DFT results

4H-SiC in P63mc, Cl on C's site, 4H polytype, hexagonal (h) C site, neutral, 1 unpaired electron by r2SCAN → off-center displacement of Cl 0.01 Å